Simulation summary

We ran GGA-PBEsol on HfZr4TiN6 (space group No. 8) (ε_biax = -1.2% in the (100) plane) and found that its calculated band gap is 0.0 eV.
When AuIn3 (space group No. 223) (at the lattice parameters of AuTl3) is calculated with optB88-vdW, the calculated band gap is 0.0 eV.
We ran GW (G0W0@PBE) on K2PtC2 (space group No. 164) and found that its calculated band gap is 1.5 eV.
When cubic perovskite sodium tantalum oxide is calculated with HSE06@PBE, the calculated band gap is 4.1 eV. In the lab, NaTaO3 (perovskite, Pnma) shows a band gap of 4.0 eV (powder, solid-state synthesis at 850 °C).
When β-quartz silicon dioxide is calculated with HSE06@PBE, the calculated band gap is 7.4 eV. Experiment gives SiO2 (amorphous) a band gap of 8.8 eV (photoconductivity threshold taken as the gap).
We ran mBJ on Li2HfWS6 (space group No. 146) and found that its calculated band gap is 1.0 eV.
We ran TPSS on GaAlN2 (space group No. 156) (ε_biax = -0.75% in the (0001) plane) and found that its calculated band gap is 2.7 eV.
We ran r2SCAN meta-GGA on InGaAlN3 (space group P3m1) and found that its calculated band gap is 1.2 eV.
When Mg3CdS4 (space group No. 215) (ε_biax = -1.5% in the (111) plane) is calculated with GLLB-SC, the calculated band gap is 4.9 eV.
We ran DFT-LDA on BaCaHfTiO6 (space group No. 82) (ε_biax = -3% in the (001) plane) and found that its calculated band gap is 3.0 eV.
We ran HSE06@PBE on Hf2ZrSnO8 (space group No. 65) (external pressure of 6 GPa) and found that its calculated band gap is 4.7 eV.
We ran GGA-PBEsol on GeSi2 (space group Imm2) and found that its calculated band gap is 0.4 eV.
We ran HSE06 hybrid DFT on MoCrO6 (space group No. 38) (ε_biax = -1.5% in the (001) plane) and found that its calculated band gap is 3.0 eV.
We ran PBE0@PBE on NaLaHf2O6 (space group No. 123) and found that its calculated band gap is 6.1 eV.
When Au4TiS4 (space group No. 121) is calculated with GGA-PBEsol, the calculated band gap is 0.2 eV.
We ran WC on hexagonal gadolinium(III) oxide (space group No. 164) and found that its calculated band gap is 3.0 eV. Experimentally, Gd2O3 (Ia-3) has a band gap of 5.3 eV (approximate).